* triclinic NiMg₇Si₄O₁₆ [P1̄], at a temperature of 300 K: r²SCAN+U cubic forces at classical thermal displacements percent of harmonic 13, four phonon percent of heat carrying phonons scattering 3, tunnelling percent of conductivity 6
* NaGe2VO6 [C2/c], at 600 K: r²SCAN+U cubic forces at classical thermal displacements percent of harmonic 23, four phonon percent of heat carrying phonons scattering 14, tunnelling percent of conductivity 28
* ScNbIr2Bi2 [Pmn21], at 600 K: r2SCAN meta-GGA cubic forces at classical thermal displacements percent of harmonic 20, four phonon percent of heat carrying phonons scattering 7, tunnelling percent of conductivity 3
* monoclinic NiCuF₄ [P2₁/c], at a temperature of 300 K: r²SCAN+U cubic forces at classical thermal displacements percent of harmonic 20, four phonon percent of heat carrying phonons scattering 9, tunnelling percent of conductivity 8
* La2CuAlS5 [Cmc21], at 300 K: r2SCAN meta-GGA cubic forces at classical thermal displacements percent of harmonic 18, four phonon percent of heat carrying phonons scattering 11, tunnelling percent of conductivity 11
* cubic Mn₂Er₂O₇ [Fd3̄m], at a temperature of 300 K: r²SCAN+U cubic forces at classical thermal displacements percent of harmonic 13, four phonon percent of heat carrying phonons scattering 16, tunnelling percent of conductivity 11
* orthorhombic PbGaO₄B [Pnma], at a temperature of 300 K: r2SCAN meta-GGA cubic forces at classical thermal displacements percent of harmonic 13, four phonon percent of heat carrying phonons scattering 6, tunnelling percent of conductivity 10
* orthorhombic InCa₃N₃ [Cmcm], at a temperature of 600 K: r2SCAN meta-GGA cubic forces at classical thermal displacements percent of harmonic 24, four phonon percent of heat carrying phonons scattering 12, tunnelling percent of conductivity 16
* tetragonal YScAs₂O₈ [I4̄m2], at a temperature of 300 K: r2SCAN meta-GGA cubic forces at classical thermal displacements percent of harmonic 14, four phonon percent of heat carrying phonons scattering 7, tunnelling percent of conductivity 6
* orthorhombic GaScSr₂O₅ [Ima2], at a temperature of 300 K: r2SCAN meta-GGA cubic forces at classical thermal displacements percent of harmonic 17, four phonon percent of heat carrying phonons scattering 11, tunnelling percent of conductivity 19
* rhombohedral CoMg₂F₆ [R3], at a temperature of 300 K: r²SCAN+U cubic forces at classical thermal displacements percent of harmonic 20, four phonon percent of heat carrying phonons scattering 5, tunnelling percent of conductivity 6
* luzonite AlGa₃As₄, at a temperature of 300 K: r2SCAN meta-GGA cubic forces at classical thermal displacements percent of harmonic 16, four phonon percent of heat carrying phonons scattering 10, tunnelling percent of conductivity 1
* trigonal manganese disulfide [P3̄m1], at a temperature of 300 K: r²SCAN+rVV10 cubic forces at classical thermal displacements percent of harmonic 16, four phonon percent of heat carrying phonons scattering 10, tunnelling percent of conductivity 0.00
* monoclinic NbBaF₇ [P2₁/m], at a temperature of 300 K: r2SCAN meta-GGA cubic forces at classical thermal displacements percent of harmonic 17, four phonon percent of heat carrying phonons scattering 34, tunnelling percent of conductivity 41
* In2TeSe2 [I41md], at 300 K: r²SCAN+rVV10 cubic forces at classical thermal displacements percent of harmonic 20, four phonon percent of heat carrying phonons scattering 21, tunnelling percent of conductivity 5
* Ca3TeS2 [P-3m1], at 300 K: r²SCAN+rVV10 cubic forces at classical thermal displacements percent of harmonic 18, four phonon percent of heat carrying phonons scattering 9, tunnelling percent of conductivity 2